Simulation summary

* hawleyite (CdS), Co incorporated on the Cd sublattice (Co<sub>Cd</sub>): DD-RSH-CAM closest cobalt–sulfur distance, charge state 0 2.42 Å, Co off-site displacement, q = 0 0.02 Å